At the HSE06 on r2SCAN geometries level, an H atom (neighbours In at 1.75 Å (which has 3 O), In at 1.90 Å (4 O); nearest O at 2.31 and 2.71 Å) at interstitial H (charge -1; as H on metal; nearest metals In at 1.7 Å, In at 1.9 Å, In at 2.7 Å, In at 2.8 Å and In at 3.4 Å) in a-InZnO (In:Zn = 1:1) (remark: such values missed their lab check, which had only other elements; a learned potential made the glass; usually not the lowest form at this charge) shows a ²H quadrupole coupling C_Q (eQV_zz/h) of 0.076 MHz and an electric-field-gradient (EFG) asymmetry η of 0.32.